compound & space group & system & method & remark & result \\
\hline
cubic titanium disulfide & Fd$\bar{3}$m & applied [001]–[110] shear of +3.38% & SG4 & - & energy relative to the unstrained cell 2.698 meV/atom; shear stress 1.381 GPa \\
Ta8Co & I4/mmm & -3% biaxial strain in the (001) plane & r²SCAN & - & volume 16.6 Å³/atom \\
IrWO$_4$ & I4$_1$md & uniaxial strain ∥ [100]: +0.8% & CHGNet 0.3.0 (machine-learned potential) & - & volume 11.6 Å³/atom \\
B1 tantalum carbide & - & (111) in-plane biaxial strain of -1.2% & LAK & - & density of states within about 0.2 eV of the Fermi level 0.287 states/eV per atom; mean Fermi velocity 10.47 10⁵ m/s; energy relative to the unstrained cell 7.109 meV/atom; mean in-plane stress, positive in tension -8.339 GPa \\
Sr$_3$Al$_2$Sn$_4$ & C2/m & - & r²SCAN & - & bulk modulus 41 GPa \\
Mg$_3$CdSn$_2$O$_6$ & P4mm & - & HSEsol & - & calculated smallest direct gap 2.101 eV \\
SrTiV$_2$O$_8$ & P$\bar{3}$ & lattice fixed to that of SrGeV$_2$O$_8$ & HSEsol & - & calculated smallest direct gap 4.308 eV \\
HfSnS$_4$ & P$\bar{3}$m1 & - & HSE06+D3(BJ) & - & calculated band gap 1.90 eV \\
Ta$_5$Nb$_3$ & P4/mmm & (001) in-plane biaxial strain of -0.75% & r²SCAN & - & volume 17.9 Å³/atom \\
Cu2HgPbS3Se & P1 & P1 order with 67% unlike pairs & r²SCAN & - & density of states within about 0.4 eV of the Fermi level 0.404 states/eV per atom; energy relative to the Cm order -8.420 meV/atom \\
C$_3$H$_9$ISn & P2$_1$/m & at 4.5 GPa & r²SCAN & doubtful: the cells may differ in a second way, such as a distortion that only some of them made, so their differences needn't come from the stated change & calculated smallest direct gap 3.841 eV \\
Zn$_3$CuS$_4$ & P$\bar{4}$3m & - & PBEsol & - & shear modulus (Hill average) 25.97 GPa; Young's modulus (Hill average) 70.41 GPa; elastic constant C11 100.8 GPa; elastic constant C12 71.47 GPa; elastic constant C44 38.08 GPa; Poisson's ratio (Hill average) 0.356 \\
dipotassium disulfide & Fm$\bar{3}$m & - & PET-OMAD-S (machine-learned potential) & - & energy relative to the P-62m structure 686.8 meV/atom \\
Cd3Mg3S4Se2 & C2/m & - & MACE-MPA-0+D3(BJ) (machine-learned potential) & - & lowest optical phonon at the zone centre (negative if imaginary) 49.11 cm⁻¹ \\
PbH3Cl & Cmc21 & at 1 GPa & r²SCAN+D3(BJ) & - & volume 16.5 Å³/atom \\
CuInHf$_2$O$_6$ & R3 & - & HSE06 & doubtful: it includes the strain energy of another functional's geometry & formation energy -2.62 eV/atom \\